When HfPtCuIn (space group F-43m) is calculated with mBEEF, the electronic density of states near the Fermi level (within about 0.2 eV) is 0.338 states/eV per atom and the average band velocity magnitude at E_F is 4.773 10⁵ m/s.
We ran HSE06 on Ta4Ti2C3 (space group P31m) and found that its electronic density of states near the Fermi level (within about 0.2 eV) is 0.535 states/eV per atom.
We ran WC on B2CTe (space group I-42d) and found that its volume per atom is 11.6 A^3/atom.
We ran r2SCAN on Pt2Zn2Ga (space group P-3m1) and found that its E_form is -0.53 eV atom⁻¹.
We ran PBEsol on TiNi4Al5 (space group P4/mmm) and found that its electronic density of states near the Fermi level (within about 0.2 eV) is 0.503 states/eV per atom, its Voigt–Reuss–Hill shear modulus is 80.36 GPa, its E_VRH is 206.0 GPa, its elastic tensor component C11 is 216.2 GPa, its elastic tensor component C12 is 128.1 GPa and its elastic tensor component C13 is 128.6 GPa.
When Rb2MgC2O6 (space group R-3m) is calculated with optB88-vdW, the volume per atom is 13.1 A^3/atom.
We ran HSE06 on Ba2PbF6 (space group Immm) (+0.8% biaxial strain in the (010) plane) and found that its distance from Pb to its farthest first-shell neighbor is 2.628 Å and its relative change in the (010) interplanar spacing is -0.709 %.
When ZnAgCu (space group I4mm) is calculated with HISS+SOC, the electronic density of states near the Fermi level (within about 0.2 eV) is 0.236 states/eV per atom and the average band velocity magnitude at E_F is 13.02 10⁵ m/s.